Relaxed structures from a DFT study of the reaction SiHCl3* → SiCl3* + H* on Si-terminated Mo3Si(110) precovered with 8.9 Cl per nm²

They can include metastable forms and reference structures, such as a clean host or a free molecule. Learned potentials proposed many of the starting structures, and made any amorphous part.

A slab (Cl12Mo48Si24), relaxed in rev-vdW-DF2 with the first 32 atoms held:
84
Lattice="11.9807 0 0 -3.9936 11.2955 0 0 0 25" pbc="T T F"
Si 5.99 0 6
Si 9.984 1.412 6
Si 1.997 2.824 6
Si 5.99 4.236 6
Si -1.997 5.648 6
Si 1.997 7.06 6
Si 5.99 8.472 6
Si -1.997 9.884 6
Mo 0.499 0.706 6.865
Mo 3.494 0.706 6.865
Mo -0.499 3.53 6.865
Mo 8.486 3.53 6.865
Mo 4.493 6.354 6.865
Mo 7.488 6.354 6.865
Mo 0.499 9.178 6.865
Mo 3.494 9.178 6.865
Mo 7.987 0.706 7.729
Mo 5.99 2.118 7.729
Mo 3.994 3.53 7.729
Mo 1.997 4.942 7.729
Mo 0 6.354 7.729
Mo -1.997 7.766 7.729
Mo 7.987 9.178 7.729
Mo 5.99 10.589 7.729
Mo 1.498 2.118 8.594
Mo 10.483 2.118 8.594
Mo 6.489 4.942 8.594
Mo 9.485 4.942 8.594
Mo 2.496 7.766 8.594
Mo 5.491 7.766 8.594
Mo -1.498 10.589 8.594
Mo 1.498 10.589 8.594
Si 4.023 1.453 9.426
Si 7.948 2.845 9.41
Si 0.002 4.263 9.419
Si 7.992 7.051 9.45
Si 0.002 8.447 9.42
Si 3.996 9.901 9.412
Si -3.985 11.282 9.431
Si 4.025 5.636 9.474
Mo 9.416 0.644 10.28
Mo 6.534 0.795 10.334
Mo 2.527 3.584 10.315
Mo 6.562 9.237 10.334
Mo 1.478 6.298 10.389
Mo -1.442 6.425 10.402
Mo -2.501 9.079 10.357
Mo 5.45 3.484 10.501
Mo 1.98 0.722 11.106
Mo -0.005 2.128 11.091
Mo 9.956 3.5 11.072
Mo 7.998 4.952 11.132
Mo 4.064 7.814 11.106
Mo 2.025 9.175 11.065
Mo 0.007 10.562 11.054
Mo 6.011 6.437 11.174
Mo 0.38 4.805 12.032
Mo 7.643 2.244 12.05
Mo 3.456 5.036 12.074
Mo -0.278 7.851 12.114
Mo 4.452 10.509 12.055
Mo 7.535 10.691 12.052
Mo 4.215 1.749 12.199
Mo 8.457 7.659 12.165
Si 1.977 11.217 12.638
Si 9.961 1.344 12.659
Si -2.072 9.976 12.681
Si 1.894 2.825 12.798
Si 9.92 5.402 12.806
Si 2.275 7.23 12.807
Si 5.998 8.658 12.874
Si 5.615 3.824 13.017
Cl 6.837 5.595 13.395
Cl -0.069 6.256 14.041
Cl -0.661 9.466 14.251
Cl 6.997 2.722 14.422
Cl 3.114 10.733 14.404
Cl 4.117 1.425 14.546
Cl 4.175 4.746 14.515
Cl 8.757 7.735 14.525
Cl 9.583 4.55 14.724
Cl 1.143 2.747 14.775
Cl 2.485 7.557 14.869
Cl 5.668 8.341 14.92
